Calculations on an In atom (bonded to 5 O; 3.43 Å from the defect) at interstitial H (charge +1; as a hydroxyl; nearest metals Zn at 2.5 Å, Ga at 2.5 Å, In at 2.6 Å, In at 3.4 Å and In at 3.4 Å) in a-InGaZnO$_4$ with LAK on r2SCAN geometries (remark: such values missed their lab check, which had only other elements; a learned potential made the glass) yield a ¹¹⁵In quadrupolar coupling constant C_Q of 122 MHz.
With r2SCAN meta-GGA, we obtain for an In atom (bonded to 6 O at 2.09 to 2.60 Å) in amorphous In2O3 (defect-free, quenched sample 4) (remark: such values missed their lab check, which had only other elements; a learned potential made the glass) a ¹¹⁵In quadrupolar coupling constant C_Q of 164 MHz and an asymmetry η$_Q$ of the quadrupole coupling tensor of 0.84.
Calculations on an In atom (bonded to 5 O; 3.88 Å from the defect) at interstitial H (charge -1; as a hydroxyl; nearest metals Zn at 2.4 Å, In at 2.6 Å, In at 2.7 Å, In at 2.7 Å and In at 2.8 Å) in In-Ga-Zn oxide (amorphous, 5:1:3 metal atomic ratio) with LAK on r2SCAN geometries (remark: such values missed their lab check, which had only other elements; a learned potential made the glass; it may ionize in a larger cell; metals trap two of the electrons, and in HSE06 such forms are almost never as stable as charge +1) yield a ¹¹⁵In quadrupolar coupling constant C_Q of 168 MHz.
Calculations on an In atom (bonded to 5 O at 2.13 to 2.31 Å) in In-Ga-Zn oxide (amorphous, 2:1:1 metal atomic ratio) (pristine structure from quench run 5) with LAK on r2SCAN geometries (remark: such values missed their lab check, which had only other elements; a learned potential made the glass) yield a ¹¹⁵In quadrupolar coupling constant C_Q of 98 MHz.
Calculations on an In atom (bonded to 6 O at 2.10 to 2.31 Å) in In-Ga-Zn oxide (amorphous, 3:1:1 metal atomic ratio) (pristine structure from quench run 1) with r2SCAN meta-GGA (remark: such values missed their lab check, which had only other elements; a learned potential made the glass; the sign means little, as η is near 1) yield a ¹¹⁵In quadrupolar coupling constant C_Q of -153 MHz and an asymmetry η$_Q$ of the quadrupole coupling tensor of 0.95.
With LAK on r2SCAN geometries, we obtain for an In atom (bonded to 5 O at 2.04 to 2.45 Å) in In-Ga-Zn oxide (amorphous, 3:1:2 metal atomic ratio) (pristine structure from quench run 6) (remark: such values missed their lab check, which had only other elements; a learned potential made the glass) a ¹¹⁵In quadrupolar coupling constant C_Q of -280 MHz.
Calculations on an In atom (bonded to 5 O and 1 H; to 5 O without the defect; 2.23 Å from the defect) at an O vacancy holding one H (charge -1; as H on metal; the missing O was bonded to 4 In; nearest metals In at 1.8 Å, In at 2.0 Å, In at 2.6 Å, In at 2.8 Å and In at 3.4 Å) in In-Ga-Zn oxide (amorphous, 4:1:1 metal atomic ratio) with r2SCAN meta-GGA (remark: such values missed their lab check, which had only other elements; a learned potential made the glass; it may ionize in a larger cell; metals trap two of the electrons, and in HSE06 such forms are almost never as stable as charge +1) yield a ¹¹⁵In quadrupolar coupling constant C_Q of -208 MHz and an asymmetry η$_Q$ of the quadrupole coupling tensor of 0.79.
With HSE06 on r2SCAN geometries, we obtain for an In atom (bonded to 6 O at 2.10 to 2.25 Å) in amorphous In-Ga-Zn oxide (In:Ga:Zn = 5:1:6) (defect-free, quenched sample 1) (remark: such values missed their lab check, which had only other elements; a learned potential made the glass) a ¹¹⁵In quadrupolar coupling constant C_Q of 91 MHz.
Calculations on an In atom (bonded to 6 O; 3.81 Å from the defect) at interstitial H (charge -1; as H on metal; nearest metals In at 1.8 Å, In at 2.0 Å, Ga at 2.1 Å, In at 2.6 Å and In at 3.5 Å) in amorphous In-Ga-Zn oxide (In:Ga:Zn = 4:2:3) with HSE06 on r2SCAN geometries (remark: such values missed their lab check, which had only other elements; a learned potential made the glass; usually not the lowest form at this charge) yield a ¹¹⁵In quadrupolar coupling constant C_Q of 103 MHz.
Calculations on an In atom (bonded to 5 O; 3.82 Å from the defect) (the higher in coupling of 2 such) at interstitial H (charge -1; as H on metal; nearest metals Zn at 1.7 Å, Zn at 1.7 Å, In at 2.7 Å, In at 3.2 Å and Zn at 3.4 Å) in In-Ga-Zn oxide (amorphous, 2:1:2 metal atomic ratio) with LAK on r2SCAN geometries (remark: such values missed their lab check, which had only other elements; a learned potential made the glass; usually not the lowest form at this charge) yield a ¹¹⁵In quadrupolar coupling constant C_Q of 152 MHz.
With LAK on r2SCAN geometries, we obtain for an In atom (bonded to 5 O; 3.29 Å from the defect) at interstitial H (charge +1; as a hydroxyl; nearest metals Zn at 2.5 Å, Zn at 2.7 Å, Ga at 2.8 Å, In at 2.8 Å and In at 2.9 Å) in amorphous In-Ga-Zn oxide (In:Ga:Zn = 2:2:1) (remark: such values missed their lab check, which had only other elements; a learned potential made the glass) a ¹¹⁵In quadrupolar coupling constant C_Q of 144 MHz.
With r2SCAN meta-GGA, we obtain for an In atom (bonded to 5 O; 2.98 Å from the defect) at an O vacancy (charge 0; the missing O was bonded to 3 In; nearest metals In at 1.5 Å, In at 1.9 Å, In at 2.6 Å, In at 3.0 Å and In at 3.5 Å) in In-Ga-Zn oxide (amorphous, 10:1:1 metal atomic ratio) (remark: such values missed their lab check, which had only other elements; a learned potential made the glass) a ¹¹⁵In quadrupolar coupling constant C_Q of 232 MHz and an asymmetry η$_Q$ of the quadrupole coupling tensor of 0.32.